Computed values

In3AlP3Sb (Pmm2), +3% biaxial strain in the (100) plane; r2SCAN50; cell volume per atom: 27 Å3/atom